crystal	symmetry	method	static ε$_r$
Cs$_2$W$_3$O$_9$(TeO$_3$)	#173	HSE	20.9